Computed values

Formula	Symmetry	Functional	Remark	Energy of mixing from Ga2AlAs2P and Ga2AlN2P in the I-4m2 structure [meV/atom]
Al2As3Ga4NP2	C2	PBE+D3(BJ)	doubtful: it includes the strain energy of another functional's geometry	48.61